Calculations on V_Ga–H_i in InGaZnO4 (P2/m) (no cation disorder, net spin moment 0 μB in charge state 0 and 1 μB in charge state -1, charge state 0 being a metastable configuration) with HISS (remark: one charge is never the lowest (negative U); a lower electronic state was found; one charge would lose its carrier to a band; such values missed their lab check) yield a reorganisation energy λ for q = 0, starting at the q = -1 equilibrium geometry of 0.78 eV, a dimensionless Huang–Rhys coupling constant S for the defect relaxing in charge state 0 from its charge -1 geometry of 25, an effective phonon energy ħΩ in charge state 0, along the 0/-1 configuration coordinate of 24 meV, a reorganisation energy λ for q = -1, starting at the q = 0 equilibrium geometry of 1.10 eV, a dimensionless Huang–Rhys coupling constant S for the defect relaxing in charge state -1 from its charge 0 geometry of 39 and an effective phonon energy ħΩ in charge state -1, along the 0/-1 configuration coordinate of 24 meV.

Calculations on TaNiB (Cmcm) (DFT-r2SCAN optimised structure, c_0 < a_0 < b_0) with r2SCAN with spin–orbit coupling + Boltzmann transport with a constant mean free path (remark: the same calculation in r2SCAN missed its lab check; so anisotropic that a polycrystal's value can lie far from the mean) yield an apparent Hall density at T = 295 K based on the magnitude of the average R_H of 3.54 ×10²² cm⁻³ and a Hall mobility per nanometre of carrier mean free path (T = 295 K) of 1.01 cm2/V·s.